DFT results

## niobium(IV) chloride in C2/m
PBE+D3(BJ) results
mean distance from Nb to its 6 nearest neighbours: 2.420 Å